DFT results

According to ωB97X-D3(BJ), gaseous SiMe3(StBu)⁻ (doublet, in loosely held pieces, anion of: (tert-butanethiolato)trimethylsilane) has a minimum Si-C distance of 1.901 angstrom and a R_Si–S of 2.044 angstrom.